crystal; space group; system; method; remark; result; measured
Al0.75Sc0.25N, layered hexagonal, buckling suppressed by constraint, La dopant on 16.7% of cation sites; -; epitaxially strained to the (0001) plane of the wurtzite phase at -1% biaxial strain, single Al28Sc12La8N48 SQS; r²SCAN+rVV10; not checked against measurements; "a 3.330 Å; lattice parameter c 5.156 Å"; -
4-formula-unit SrTiO3 perovskite supercell with 1 Na substituted for Sr and 1 F for O; -; stress-free monoclinic Cm phase, most stable ordering found, pseudocubic frame with a ≤ b ≤ c; r²SCAN+rVV10; not checked against measurements; "lattice constant a 3.854 Å; lattice parameter b 3.903 Å; c 3.908 Å; volume per f.u. 58.78 Å3; mean bridging-anion bond angle between neighbouring octahedra 167.2 °; maximum deviation from 90° of the angles between lattice vectors 0.2 °"; -
polar orthorhombic (Pca21) ZrO2 with Er on 6.25% of the cation sites and compensating vacancies on 1.56% of the O sites; -; (001) film at +2% biaxial strain, one quasi-random Zr30Er2O63 cell; r²SCAN+rVV10; not checked against measurements; "a 5.385 Å; lattice constant b 5.177 Å; lattice parameter c 5.050 Å"; -
Al0.67Sc0.33N, layered hexagonal, buckling suppressed by constraint, Ga dopant on 16.7% of cation sites; -; epitaxially strained to the (0001) plane of the wurtzite phase at -1% biaxial strain, single Al24Sc16Ga8N48 SQS; DFT (PBEsol); not checked against measurements; "a 3.241 Å; lattice parameter c 4.608 Å"; -
Li/Nb co-substituted wurtzite GaN with cation-site fractions of 4.17% Li and 4.17% Nb; -; fully relaxed, single Ga44Li2Nb2N48 SQS; DFT-LDA; not checked against measurements; "a 3.168 Å; lattice parameter c 5.142 Å"; -
rutile TiO2 with 2 Ti replaced by Al and 1 oxygen vacancy in a supercell of 8 formula units; -; lowest-energy arrangement considered, 0% biaxial epitaxial strain, (110) film, space group Cm, No. 8, ideal rutile axes ordered a ≤ b; r²SCAN+rVV10; not checked against measurements; "lattice constant a 4.534 Å; lattice parameter b 4.534 Å; c 2.954 Å; volume per f.u. 30.35 Å3; maximum deviation from 90° of the angles between lattice vectors 1.7 °"; -
Ni2ZrSn; Fm-3m; -; DFT (PBEsol); -; lattice constant a 6.228 Å; a = 6.27 Å (MnCu2Al type (Heusler), X-ray powder diffraction)
polar o-HfO2 with 12.5% of the cations replaced by Eu and 3.12% of the O sites left vacant as compensation; -; fully relaxed, single Hf28Eu4O62 SQS; DFT-LDA; not checked against measurements; "a 5.201 Å; lattice constant b 5.027 Å; lattice parameter c 5.075 Å"; -
Al0.67Sc0.33N in the flat-layer P6_3/mmc-type hexagonal structure (planarity imposed), cation sites 12.5% occupied by Hf and 4.17% vacant for charge neutrality; -; fully relaxed, single Al24Sc16Hf6N48 SQS; r²SCAN+rVV10; not checked against measurements; "a 3.491 Å; lattice parameter c 4.367 Å"; -
GaN, layered hexagonal, buckling suppressed by constraint, Gd dopant on 8.33% of cation sites; -; epitaxially strained to the (0001) plane of the wurtzite phase at -2% biaxial strain, single Ga44Gd4N48 SQS; DFT-LDA; not checked against measurements; "a 3.145 Å; lattice parameter c 5.596 Å"; -
a (110) superlattice of perovskite SrTiO3 and CaZrO3; -; 1 and 1 cation planes in turn, stress-free, space group Ccc2, pseudocubic axes a ≤ b; r²SCAN+rVV10; not checked against measurements; "lattice constant a 3.931 Å; lattice parameter b 3.931 Å; c 4.056 Å; volume per f.u. 62.69 Å3; mean bridging-anion bond angle between neighbouring octahedra 153.3 °; maximum deviation from 90° of the angles between lattice vectors 0.1 °"; -
Al0.75Sc0.25N, layered hexagonal, buckling suppressed by constraint, Y dopant on 4.17% of cation sites; -; fully relaxed, single Al34Sc12Y2N48 SQS; r²SCAN+rVV10; not checked against measurements; "a 3.421 Å; lattice parameter c 4.308 Å"; -
polar o-ZrO2 with 3.12% of the cations replaced by Be and 1.56% of the O sites left vacant as compensation; -; (001) film, +2% biaxial strain, one Zr31BeO63 SQS; DFT-LDA; not checked against measurements; "a 5.312 Å; lattice constant b 5.135 Å; lattice parameter c 4.960 Å"; -
the 180° domain wall on (21-30) in wurtzite Al0.750Sc0.250N; -; an IDB* with a kink every 2½ cells, whose step moves those kinks, one random arrangement of 216 sites; r²SCAN+rVV10; -; "lattice parameter a of a single domain 3.214 Å; c-axis lattice parameter (single domain) 5.028 Å"; -
rutile polymorph of TiO2; -; (100) film strained 25% of the way to the lattice of RuO2, space group Pnnm, the ideal rutile cell's axes; DFT-LDA; not checked against measurements; "lattice constant a 4.538 Å; lattice parameter b 4.521 Å; c 2.959 Å; volume per f.u. 30.35 Å3"; -
8-formula-unit BaTiO3 perovskite supercell with 1 Y substituted for Ti and 1 F for O; -; most favorable arrangement found, cell and ions relaxed, space group P1, referred to pseudo-cubic axes a ≤ b ≤ c; DFT (PBEsol); not checked against measurements; "lattice constant a 4.035 Å; lattice parameter b 4.054 Å; c 4.063 Å; volume per f.u. 66.45 Å3; mean bridging-anion bond angle between neighbouring octahedra 171.7 °; maximum deviation from 90° of the angles between lattice vectors 0.2 °"; -